Simulation summary

With HSE06, we obtain for lead tin selenide (Pb3SnSe4) in I4/mmm, no. 139 a calculated width of the largest electronic gap close to EF of 0.213 eV and a calculated ε(lowest unoccupied) − ε(highest occupied) of 0.213 eV.
Calculations on a neutral vacant Pt site (Vac(Pt)) (site 2 of 4) in WPt9In2 intermetallic in P4/mmm, no. 123 (24-atom cell, from the pure elements) with LDA (remark: doubtful: it includes the strain energy of another functional's geometry) yield a formation enthalpy of 1.35 eV.
Calculations on calcium copper aluminum germanide (Ca2Cu4AlGe3) in C222, no. 21 with HSE06 yield a density of states within about 0.4 eV of the Fermi energy of 0.329 states/eV per atom.
Calculations on a Fe-for-Co substitution (Fe(Co)) in CoGa2 intermetallic in Fddd, no. 70 (1 in 12) with MACE-MPA-0 (machine-learned potential) yield a substitution energy of 0.20 eV.